First-principles data

Compound, Space group, Functional, Result
K2RhO2, Immm, r2SCAN+rVV10, volume per atom 16.0 Å3/atom
Ag5Fe3Al2O10, Pm, r²SCAN, magnetization M 0.00 μB/atom
CuZnF4, P21/c, r²SCAN, largest site-resolved magnetic moment 0.77 μB; saturation magnetization 0.00 T; energy advantage of parallel spin alignment over the best alternative arrangement -1 meV per magnetic atom
Cs4CrS4, P-421c, GGA-PBE, largest site-resolved magnetic moment 1.71 μB; saturation magnetization 0.00 T; energy advantage of parallel spin alignment over the best alternative arrangement 0.0 meV per magnetic atom